Crystal & Symmetry & Theory & N(E) within ~0.2 eV of E$_{F}$ [states/eV per atom] \\
\hline
Sn$_{2}$GaY$_{2}$Sb & Amm2 & PBE & 0.398 \\